| compound | space group | case | theory | remark | result |
|---|---|---|---|---|---|
| Ti4Nb3Pd | Pmmm, #47 | neutral Nb monovacancy (14-fold site), 32-atom cell | r²SCAN+SOC | - | near-Fermi-level density of states (DOS, window half-width ≈ 0.4 eV) 1.346 states/eV per atom |
| Au7AgIn6Sn2 | Pmm2, #25 | neutral Ag-on-Sn antisite defect (next to 2 Ag and 5 Au), 32-atom cell | LDA | - | near-Fermi-level density of states (DOS, window half-width ≈ 0.4 eV) 0.315 states/eV per atom |
| ZrRh2Cu | P4/mmm, #123 | Zn at the Cu position, 1 in 8 | r²SCAN+D3(BJ) | doubtful | near-Fermi-level density of states (DOS, window half-width ≈ 0.4 eV) 0.703 states/eV per atom |
| Co4NiCu | R3, #146 | - | HISS | doubtful: the cells may be in different spin or electronic states, so their differences needn't come from the stated change | near-Fermi-level density of states (DOS, window half-width ≈ 0.4 eV) 0.239 states/eV per atom; spin polarisation in the vicinity of the Fermi level -21.59 %; maximum local spin moment 2.006 μ_B |
| ZrTaSn2S8 | P2/m | neutral Zr-on-Sn antisite (site 1 of 2), 24-atom cell | rev-vdW-DF2 | - | near-Fermi-level density of states (DOS, window half-width ≈ 0.4 eV) 0.285 states/eV per atom |
| Ta2RuAl3 | P63/mmc, #194 | - | HSE | - | near-Fermi-level density of states (DOS, window half-width ≈ 0.4 eV) 0.503 states/eV per atom |
| HfZr2Se3Te3 | P3m1, #156 | - | HSE12s | - | near-Fermi-level density of states (DOS, window half-width ≈ 0.4 eV) 0.136 states/eV per atom |
| In3SnBi | P-1, #2 | Sb at the Sn position, 1 in 6 | r²SCAN+rVV10 | - | near-Fermi-level density of states (DOS, window half-width ≈ 0.4 eV) 0.357 states/eV per atom |
| parkerite-type Rh3Bi2Se2 | - | - | GGA-PBEsol | - | near-Fermi-level density of states (DOS, window half-width ≈ 0.4 eV) 0.503 states/eV per atom |
| VMoPt12Pd2 | I4/mmm, #139 | - | r²SCAN | - | near-Fermi-level density of states (DOS, window half-width ≈ 0.4 eV) 1.015 states/eV per atom; VPt6Pd–MoPt6Pd mixing energy (P4/mmm endmembers as reference) -0.592 meV atom⁻¹ |
| anti-ThCr2Si2-type Gd2BiO2 | - | - | GGA-PBEsol | - | near-Fermi-level density of states (DOS, window half-width ≈ 0.4 eV) 0.148 states/eV per atom; spin polarisation in the vicinity of the Fermi level -15.48 %; maximum local spin moment 6.748 μ_B |
| AlB2-type MoB2 | - | Sb at the Mo position, 1 in 18 | r²SCAN | - | near-Fermi-level density of states (DOS, window half-width ≈ 0.4 eV) 0.454 states/eV per atom |
| LaZnSn | P63/mmc | Hf substituting for La (site 1 of 2), 1 in 12 | r²SCAN+SOC | - | near-Fermi-level density of states (DOS, window half-width ≈ 0.4 eV) 0.301 states/eV per atom |
| Mg2NiAl3 | P63/mmc | - | r²SCAN | - | near-Fermi-level density of states (DOS, window half-width ≈ 0.4 eV) 0.299 states/eV per atom |
| Ta3TiNb10Pd2 | Pmmm | - | GGA-PBEsol | - | near-Fermi-level density of states (DOS, window half-width ≈ 0.4 eV) 1.111 states/eV per atom; Ta2Nb5Pd–Ti2Nb5Pd mixing energy (I4/mmm endmembers as reference) 0.556 meV atom⁻¹ |
| Ta7NbC8 | R-3m | Cl substituting for C (site 1 of 4), 4.17% Cl | HSE | - | near-Fermi-level density of states (DOS, window half-width ≈ 0.4 eV) 0.261 states/eV per atom |
| Sr3Pt7Zn2 | C2/m | Ga substituting for Zn, 1 in 6 | HSE | - | near-Fermi-level density of states (DOS, window half-width ≈ 0.4 eV) 0.346 states/eV per atom |
| Co5GaBC | Imm2 | - | HSEsol | doubtful: it relaxed to a cell whose proportions differ from the given one's by over 8% | near-Fermi-level density of states (DOS, window half-width ≈ 0.4 eV) 0.188 states/eV per atom; spin polarisation in the vicinity of the Fermi level 16.42 %; maximum local spin moment 2.046 μ_B |
| Zr3C2O | C2/m, #12 | - | r²SCAN | - | near-Fermi-level density of states (DOS, window half-width ≈ 0.4 eV) 0.255 states/eV per atom |
| Pd3In | Pmmn, #59 | - | HSE | - | near-Fermi-level density of states (DOS, window half-width ≈ 0.4 eV) 0.285 states/eV per atom |
| Hf2Pd9Bi | P4/mmm | neutral Pd vacancy (site 4 of 4), 24-atom cell | r²SCAN+SOC | - | near-Fermi-level density of states (DOS, window half-width ≈ 0.4 eV) 0.314 states/eV per atom |
| YSb4Te7 | P-3m1, #164 | neutral Te monovacancy (site 1 of 4), 36-atom cell | optB88-vdW | - | near-Fermi-level density of states (DOS, window half-width ≈ 0.4 eV) 0.319 states/eV per atom |
| MnFe2Ni3 | P4/mmm | Au substituting for Ni (site 4 of 4), 16.7% Au | AM05 | doubtful: the run may have ended in a false, metastable or unconverged electronic or spin state | near-Fermi-level density of states (DOS, window half-width ≈ 0.4 eV) 2.240 states/eV per atom; total magnetization of the cell 0.002 μ_B; maximum local spin moment 0.001 μ_B |
| ZrPd12Bi3 | P4/mmm, #123 | neutral Bi monovacancy (site 2 of 2), 32-atom cell | HSE | - | near-Fermi-level density of states (DOS, window half-width ≈ 0.4 eV) 0.327 states/eV per atom |